DFT results

Q: What does HSE give for a (010)-oriented surface of ordered GeSe0.5S0.5 (space group #26) (top layer Ge, then S, from the bulk band edges)?
A: The electron affinity is 3.4 eV.

Task: estimate the r²SCAN+rVV10 result for a (110)-oriented surface of AlCu2GaTe4 (space group #82) (top layer CuAlTe2, then CuGaTe2, from the bulk band edges).
Answer: electron affinity 3.9 eV

Task: estimate the HSE result for the (100) surface of InAlSb2 (space group P-4m2) (ending in InSb over AlSb, from the bulk band edges).
Answer: electron affinity 3.7 eV

Q: What does HSE give for a (11-1)-oriented surface of Cu2Ga2S3Se (space group #5) (top layer CuGaSeS, then GaS2, from the bulk band edges)?
A: The electron affinity is 4.0 eV.

Task: estimate the HSE result for the (0001) surface of Ba3Al3P5 (space group R-3c) (ending in 3 Ba over 3 P, from the bulk band edges).
Answer: electron affinity 1.2 eV

Q: What does HSE give for a (10-11)-oriented surface of MgO6PtSr3 (space group #167) (top layer O, then SrMg, from the bulk band edges)?
A: The electron affinity is 0.3 eV.

Q: What does r²SCAN give for a (011)-oriented surface of α-cristobalite GaO4P (top layer 2 O, then O, from the bulk band edges)?
A: The electron affinity is 4.1 eV.

Task: estimate the r²SCAN result for a (112)-oriented surface of AgBiO8W2 (space group #82) (top layer O, then 2 O, from the bulk band edges).
Answer: electron affinity 4.2 eV

Q: What does r²SCAN give for a (100)-oriented surface of LaO4Ta (space group #36) (top layer LaO4Ta, then LaO4Ta, from the bulk band edges)?
A: The electron affinity is 2.2 eV.

Q: What does r²SCAN+rVV10 give for the (001) surface of C13H11CdCl2NO5 (space group P21) (ending in Cl over Cl and Cd, from the bulk band edges)?
A: The electron affinity is 4.6 eV.

Q: What does r²SCAN+U give for the (100) surface of LiVO(PO4) (space group Pnma) (ending in O over O, 2 Li and O, from the bulk band edges)?
A: The electron affinity is 4.6 eV.

Task: estimate the r²SCAN result for the (11-20) surface of Zn2InGaO5 (space group P63/mmc) (ending in Zn2InGaO5 over Zn2InGaO5, from the bulk band edges).
Answer: electron affinity 4.4 eV